First-principles data

TASK run on β-InSe finished: calculated TASK band gap indirectness (E_dir − Eg) = 0.00 eV
r2SCAN meta-GGA run on Ti5VFe4 intermetallic (P4/mmm), (001) surface finished: surface energy per unit area = 2.09 J/m²
r2SCAN meta-GGA run on europium gadolinium telluride EuGd2Te4 (P2/m) finished: atomic volume = 36.6 Å³ per atom
r2SCAN meta-GGA run on Ag2 Cd1 S1 Se3 Si1 (Pc), (010) surface finished: IP = 5.76 eV